## (11-20) trigonal PtSeTe surface (space group P3m1), t_film = 5.9 Å
PBE results
work function φ: 4.98 eV

## tetragonal strontium lanthanum gallate (SrLaGaO4) (space group I4mm)
PBE results
remark: doubtful: it includes the strain energy of another functional's geometry
ΔH_f: -2.74 eV/atom